DFT results

r2SCAN+U run on Ag3 F8 Pu1 [C2/m] finished: Pu magnetic moment = 3.56 μB
r²SCAN run on Dy3 F1 O12 Se4 [P6₃mc] finished: average QTAIM charge of Dy = 2.32 e, average QTAIM charge of Se = 2.09 e, average QTAIM charge of O = -1.21 e, average QTAIM charge of F = -0.82 e
r²SCAN run on C11b Zr₂Pd finished: imaginary part of the dielectric constant due to interband transitions at 3 eV = 13, imaginary part of the dielectric constant due to interband transitions at 5 eV = 10
r²SCAN run on Mo3 Se3 Tl1 [P6₃/m] finished: luminous transmittance of a 10 nm thick film = 28 %, hyperbolic spectral bandwidth Δ(ħω) = 0.36 eV, mean imaginary part of the interband dielectric function from 800 to 2500 nm = 0.78
r²SCAN run on Hg2 Mg1 Y1 [Fm-3m] finished: CIE L* = 85, CIELAB a* (+ red, − green) = -2, CIELAB yellow-blue coordinate b* = 6, C* = 7
r²SCAN run on La8 Pt1 Rh2 Ru1 [P2/m] finished: enthalpy of formation = -0.58 eV per atom
r²SCAN run on Al2 Au1 Cr1 [P4/mmm] finished: modulus of rigidity (G) = 71.7 GPa, Young's modulus E = 180 GPa, ν = 0.26, D_calc = 8.36 g/cm3, inverse volume compressibility = 122 GPa, universal elastic anisotropy index = 0.26
r2SCAN+rVV10 run on C₄H₁₃NO₆P₂Zn [P-1] finished: m_e* (25° from a*) = 0.68 m₀, electron effective mass m_e* at 7° to [10−1] = 0.89 m₀, m_e* at 4° from b = 6.4 m₀
r²SCAN run on Ag1 Cs3 O8 Te2 [P-3m1] finished: hole effective mass in the ab plane = 4.8 m₀
r²SCAN run on In1 Nb1 Ni1 Rh1 [F-43m] finished: imaginary part of the dielectric constant due to interband transitions at 0.5 eV = 28, imaginary part of the dielectric constant due to interband transitions at 0.75 eV = 22, imaginary part of the dielectric constant due to interband transitions at 1 eV = 31, imaginary part of the dielectric constant due to interband transitions at 1.25 eV = 36, imaginary part of the dielectric constant due to interband transitions at 1.5 eV = 28, imaginary part of the dielectric constant due to interband transitions at 2 eV = 22
r²SCAN run on Ba6 Ga2 Mg1 [Immm] finished: 5p orbital population per Ba atom (occupied states) = 6.0, occupied Ba 5p band centre relative to E_F = -14.36 eV, 4s orbital population per Ga atom (occupied states) = 1.6, occupied Ga 4s band centre relative to E_F = -5.40 eV, 4p orbital population per Ga atom (occupied states) = 3.2, occupied Ga 4p band centre relative to E_F = -0.83 eV
r²SCAN run on Ba1 Co1 Nd2 S5 [I4/mcm] finished: DOS effective mass m_d* of the conduction band = 2.1 m₀, N_c at 300 K = 7.7e+19 cm⁻³, gap to the next-higher conduction band in the same spin channel = 0.41 eV, effective mass of a hole (m*_h) = 1.7 m₀, m_h* (DOS) = 3.5 m₀, effective density of states for holes at T = 300 K = 1.6e+20 cm⁻³
r²SCAN run on In2 Pd3 Pt1 Y2 [P3m1] finished: worst-axis ρ_0λ = 21.0 ×10⁻¹⁶ Ω m²
r²SCAN run on Ga2 Pd8 Se1 [C2/m] finished: real dielectric function ε_1(633 nm) = -1.2, absorptive part ε_2 of the complex permittivity for 633 nm light = 19
r2SCAN+rVV10 run on YbBr2 [Pbcn] finished: energy above the hull (EAH) = 15 meV atom⁻¹, atomization energy per atom = 3.90 eV per atom, D_calc = 5.81 g/cm3, heat of formation with spin-orbit effects included = -2.121 eV per atom
r2SCAN+U+rVV10 run on RbNiI3 [P63/mmc] finished: magnitude of m_s(Ni) with SOC = 1.52 μB